Simulation summary

Bi2ZnO4 (P4/ncc, tetragonal) / r2SCANh / calculated lowest direct bandgap: 3.33 eV / calculated energy gap including spin-orbit interaction: 3.20 eV / crystallographic density Dx: 8.34 g/cm³ / formation energy ΔEcp relative to the most competing phases: 73 meV/atom
CeBiNSe2 (P4/nmm), (001) surface / r²SCAN / VBM depth below vacuum: 5.28 eV